First-principles data

When Ga_Cd (site 1 of 8) in ordered CdS0.75Se0.25 [No. 160] (sublattice concentration 1/24) is calculated with HSE, the calculated highest occupied to lowest unoccupied eigenvalue gap is 0.000 eV.
When Cu_Ge (next to 1 S and 5 Te) in Ge6SSeTe4 [No. 6] (sublattice concentration 1/24) is calculated with HSE, the calculated highest occupied to lowest unoccupied eigenvalue gap is 0.000 eV.